rhodium vanadate [No. 12]; r2SCAN+U; OER overpotential: 0.27 V; ΔG_O* − ΔG_OH*: 1.50 eV; ΔG(*OH): 0.63 eV; unsigned offset of the step free energy ΔG(OH → O) from 1.6 eV: 0.10 eV
LaMoO5 [No. 2], face: (0 -1 1); DFT-r2SCAN; OER overpotential: 0.90 V; ΔG_O* − ΔG_OH*: 2.13 eV; ΔG(*OH): 1.34 eV
BaAgPO4 [P21/c]; DFT-r2SCAN; OER overpotential: 0.97 V; ΔG_O* − ΔG_OH*: 2.20 eV; ΔG(*OH): 2.13 eV; unsigned offset of the step free energy ΔG(OH → O) from 1.6 eV: 0.60 eV
FeCr(PO4)2 [No. 12], face: (1 1 2); r2SCAN+U; OER overpotential: 1.32 V; ΔG_O* − ΔG_OH*: 2.55 eV; ΔG(*OH): 1.61 eV
NiRh2O4 [Fd-3m]; r2SCAN+U; OER overpotential: 1.10 V; ΔG_O* − ΔG_OH*: 0.76 eV; ΔG(*OH): 0.18 eV
CrVO3 [No. 148]; r2SCAN+U; OER overpotential: 0.55 V; ΔG_O* − ΔG_OH*: 1.08 eV; ΔG(*OH): 0.29 eV
NiCoSn2O6 [No. 148], u: Co 4.3; r2SCAN+U with 4.3 eV on Co; OER overpotential: 1.25 V; ΔG_O* − ΔG_OH*: 2.48 eV; ΔG(*OH): 1.54 eV
Ba6Cm2Mo3O18 [R-3]; r2SCAN+U; OER overpotential: 0.69 V; ΔG_O* − ΔG_OH*: 1.92 eV; ΔG(*OH): 0.85 eV; unsigned offset of the step free energy ΔG(OH → O) from 1.6 eV: 0.32 eV
Mn5O8 [No. 166]; r2SCAN+U; OER overpotential: 0.47 V; ΔG_O* − ΔG_OH*: 1.70 eV; ΔG(*OH): 0.59 eV; unsigned offset of the step free energy ΔG(OH → O) from 1.6 eV: 0.10 eV
MnFeTi2O6 [No. 1]; r2SCAN+U; OER overpotential: 0.45 V; ΔG_O* − ΔG_OH*: 1.68 eV; ΔG(*OH): 1.53 eV
iron tungstate [No. 2], u: Fe 0; r2SCAN+U with 0 eV on Fe; OER overpotential: 0.51 V; ΔG_O* − ΔG_OH*: 1.74 eV; ΔG(*OH): 0.24 eV
alpha-manganese(II,III) oxide, u: Mn 0.7; r2SCAN+U with 0.7 eV on Mn; OER overpotential: 0.46 V; ΔG_O* − ΔG_OH*: 1.69 eV; ΔG(*OH): 1.06 eV
brownmillerite-type Sr2Fe2O5 [No. 46]; DFT-r2SCAN; OER overpotential: 1.00 V; ΔG_O* − ΔG_OH*: 1.29 eV; ΔG(*OH): -0.53 eV; unsigned offset of the step free energy ΔG(OH → O) from 1.6 eV: 0.31 eV
Ba2CoWO6 [No. 225]; r2SCAN+U; OER overpotential: 0.52 V; ΔG_O* − ΔG_OH*: 1.66 eV; ΔG(*OH): 0.13 eV; unsigned offset of the step free energy ΔG(OH → O) from 1.6 eV: 0.06 eV
MnHfO3 [No. 148]; r2SCAN+U; OER overpotential: 0.54 V; ΔG_O* − ΔG_OH*: 1.77 eV; ΔG(*OH): 0.93 eV; unsigned offset of the step free energy ΔG(OH → O) from 1.6 eV: 0.17 eV
MnTi3O7 [No. 2]; DFT-r2SCAN; OER overpotential: 1.08 V; ΔG_O* − ΔG_OH*: 1.02 eV; ΔG(*OH): -0.50 eV; unsigned offset of the step free energy ΔG(OH → O) from 1.6 eV: 0.58 eV
FeCrO3 [No. 155]; r2SCAN+U; OER overpotential: 1.10 V; ΔG_O* − ΔG_OH*: 2.33 eV; ΔG(*OH): 1.18 eV
iron orthogermanate [No. 227], u: Fe 4; r2SCAN+U with 4 eV on Fe; OER overpotential: 0.54 V; ΔG_O* − ΔG_OH*: 1.77 eV; ΔG(*OH): 0.61 eV
FeCrO(PO4) [No. 62]; r2SCAN+U; OER overpotential: 0.80 V; ΔG_O* − ΔG_OH*: 1.33 eV; ΔG(*OH): 0.45 eV; unsigned offset of the step free energy ΔG(OH → O) from 1.6 eV: 0.27 eV
Cr2MoO6 [No. 136]; r2SCAN+U; OER overpotential: 0.35 V; ΔG_O* − ΔG_OH*: 1.32 eV; ΔG(*OH): 1.10 eV; unsigned offset of the step free energy ΔG(OH → O) from 1.6 eV: 0.28 eV
alpha-manganese molybdate; r2SCAN+U; OER overpotential: 0.87 V; ΔG_O* − ΔG_OH*: 2.10 eV; ΔG(*OH): 1.38 eV; unsigned offset of the step free energy ΔG(OH → O) from 1.6 eV: 0.50 eV
FeAlCrO4 [No. 74]; DFT-r2SCAN; OER overpotential: 1.17 V; ΔG_O* − ΔG_OH*: 1.06 eV; ΔG(*OH): -0.19 eV
KMnW2O8 [No. 2]; DFT-r2SCAN; OER overpotential: 0.41 V; ΔG_O* − ΔG_OH*: 1.64 eV; ΔG(*OH): 1.14 eV; unsigned offset of the step free energy ΔG(OH → O) from 1.6 eV: 0.04 eV
Rh2Ge3O9 [No. 15]; DFT-r2SCAN; OER overpotential: 0.38 V; ΔG_O* − ΔG_OH*: 1.42 eV; ΔG(*OH): 0.50 eV; unsigned offset of the step free energy ΔG(OH → O) from 1.6 eV: 0.18 eV
Sr3PtHfSnO9 [No. 14]; DFT-r2SCAN; OER overpotential: 0.31 V; ΔG_O* − ΔG_OH*: 1.54 eV; ΔG(*OH): 0.61 eV; unsigned offset of the step free energy ΔG(OH → O) from 1.6 eV: 0.06 eV
NiW2O6 [No. 136]; r2SCAN+U; OER overpotential: 1.83 V; ΔG_O* − ΔG_OH*: 0.07 eV; ΔG(*OH): -0.60 eV; unsigned offset of the step free energy ΔG(OH → O) from 1.6 eV: 1.53 eV
Fe2Ti3O9 [No. 15]; DFT-r2SCAN; OER overpotential: 1.51 V; ΔG_O* − ΔG_OH*: 2.74 eV; ΔG(*OH): 0.82 eV; unsigned offset of the step free energy ΔG(OH → O) from 1.6 eV: 1.14 eV
chromium vanadate [No. 74]; r2SCAN+U; OER overpotential: 0.69 V; ΔG_O* − ΔG_OH*: 0.96 eV; ΔG(*OH): 0.97 eV; unsigned offset of the step free energy ΔG(OH → O) from 1.6 eV: 0.64 eV
chromium ferrite [No. 91], face: (1 1 0); r2SCAN+U; OER overpotential: 0.61 V; ΔG_O* − ΔG_OH*: 1.19 eV; ΔG(*OH): 0.49 eV
Ba6SrNi2W3O18 [No. 164]; DFT-r2SCAN; OER overpotential: 0.55 V; ΔG_O* − ΔG_OH*: 1.78 eV; ΔG(*OH): 0.93 eV; unsigned offset of the step free energy ΔG(OH → O) from 1.6 eV: 0.18 eV